DFT results

PdCu deposited on β-Ga$_{2}$O$_{3}$(001) was studied in r2SCAN with HSE06 band edges (remark: this method failed its lab check), where its electron barrier equals 1.43 eV and its hole barrier equals 2.76 eV. a Zr(0001)/SrBi$_{2}$Ta$_{2}$O$_{9}$(110) stack was studied in r2SCAN+rVV10 with HSE06 band edges (remark: this method failed a lab check: a barrier's change between two metals on one substrate), where its electron barrier equals 0.19 eV and its hole barrier equals 3.55 eV. AuSn on Si(111) was studied in r2SCAN with HSE06 band edges (remark: this method failed its lab check), where its electron barrier equals 0.82 eV and its hole barrier equals 0.30 eV. Within r2SCAN+rVV10 with HSE06 band edges, single-layer HfS$_{2}$ in contact with Pb(100) (remark: this method failed a lab check: a barrier's change between two contacts, against spectra) is found to have an electron barrier of 0.259 eV and a hole barrier of 1.794 eV. Within r2SCAN+rVV10 with HSE06 band edges, a LaSe(100)/Ca$_{2}$Sn(100) stack (remark: this method failed a lab check: a barrier's change between two metals on one substrate) is found to have an electron barrier of 0.17 eV and a hole barrier of 0.20 eV. Pm-3n V3Sb(111) on Fm-3m HfO2(111) was studied in r2SCAN+rVV10 with HSE06 band edges (remark: this method failed a lab check: a barrier's change between two metals on one substrate), where its electron barrier equals 1.32 eV and its hole barrier equals 4.11 eV. Within r2SCAN with HSE06 band edges, TaB on InAlAs2(001) (remark: this method failed its lab check) is found to have an electron barrier of 0.70 eV and a hole barrier of 0.66 eV. Within r2SCAN+rVV10 with HSE06 band edges, a PrCd(100)/AlInAs$_{2}$(001) [zincblende (100)] stack (remark: this method failed a lab check: a barrier's change between two metals on one substrate; 4f levels left out) is found to have an electron barrier of 0.31 eV and a hole barrier of 1.08 eV. an Y$_{3}$Ge$_{4}$(001)/KErTe$_{2}$(0001) stack was studied in r2SCAN+rVV10 with HSE06 band edges (remark: this method failed a lab check: a barrier's change between two metals on one substrate; 4f levels left out), where its electron barrier equals 1.84 eV and its hole barrier equals -0.19 eV. a Ta(110)/TiO2-terminated SrTiO$_{3}$(001) (cubic perovskite type) stack was studied in r2SCAN+rVV10 with HSE06 band edges, where its electron barrier equals 0.07 eV. NbSn$_{2}$ deposited on SiGe(100) was studied in r2SCAN with HSE06 band edges (remark: this method failed its lab check), where its electron barrier equals 0.66 eV and its hole barrier equals 0.37 eV. TiIr deposited on CdZnTe$_{2}$(110) was studied in r2SCAN with HSE06 band edges (remark: this method failed its lab check), where its electron barrier equals 0.47 eV and its hole barrier equals 1.01 eV. Within r2SCAN with HSE06 band edges, Zr$_{2}$Cu deposited on AlGaN$_{2}$(000$\bar{1}$) (remark: this method failed its lab check) is found to have an electron barrier of 0.59 eV and a hole barrier of 3.59 eV. Within r2SCAN with HSE06 band edges, Ti$_{2}$AlN deposited on BeTe(110) (remark: this method failed a lab check: a barrier's change between two contacts on one III–V crystal; this method failed a lab check: a barrier's change between two nitrides or other such compounds on Si or Ge) is found to have an electron barrier of 1.69 eV and a hole barrier of 0.72 eV. Within r2SCAN with HSE06 band edges, Rh$_{2}$Ge deposited on N-terminated diamond(100) (remark: this method failed its lab check) is found to have an electron barrier of 3.19 eV and a hole barrier of 2.10 eV. Within r2SCAN with HSE06 band edges, Ti$_{3}$Pt deposited on CdS(000$\bar{1}$) (remark: this method failed its lab check) is found to have an electron barrier of 1.12 eV and a hole barrier of 1.05 eV.